B2GP-PLYP-D3(BJ)//ωB97X-D3(BJ) gives the O$_{2}$CH⁺ (isomerized) + Co + 2e⁻ channel in electron-impact ionization of gas-phase Co(O$_{2}$CH) (remark: not checked against measurements; spin-contaminated; an electronic state is unsure) a thermochemical threshold energy at 0 K of 10.88 eV.